Computed values

crystal, system, functional, remark, result
amorphous SiO2, "reaction Si-O + NH3 → Si-NH2 + H-O of one molecule with one Si-O bond, at one 1.63 Å bond picked as typical, with the attacked Si bonded to 4 O, and the leaving O to 2 Si at an angle of 125° to the bond", r2SCAN+rVV10, this method missed its lab check on reaction energies; a learned potential made the glass; other bonds change too, free energy change of the reaction at 25 °C with every gaseous species at 1 bar 1.50 eV; free energy change of the reaction at 400 °C with every gaseous species at 1 bar 2.14 eV; free energy change of the reaction at 900 °C with every gaseous species at 1 bar 2.94 eV
AlH2(iPr-amd) adsorbed on Co(0001), "iPr-amd: N,N'-diisopropylacetamidinate", optB88-vdW//rev-vdW-DF2, the same calculation in rev-vdW-DF2 missed its lab check on binding energies, harmonic free energy of adsorption at 10 Pa and 200 °C -0.61 eV; harmonic free energy of adsorption at 10 Pa and 300 °C -0.28 eV; harmonic free energy of adsorption at 10 Pa and 400 °C 0.03 eV
"TiN(111), with a full layer of NH in the places of the next N", "tetrakis(dimethylamido)hafnium adsorbed, 0.93 nm² cell, gas at 10 Pa", transition-state theory on r2SCAN+rVV10, not checked against measurements, "base-10 logarithm of the equilibrium fractional coverage of the intact adsorbate at 250 °C, without reactions -7.5"
"Ca,W-codoped polar orthorhombic ZrO2 (Pca2₁) with 6.25% Ca and 6.25% W on the cation sites", "stress-free, one quasi-random Zr28Ca2W2O64 cell", r2SCAN+rVV10, not checked against measurements, average high-frequency dielectric constant ε∞ 5.10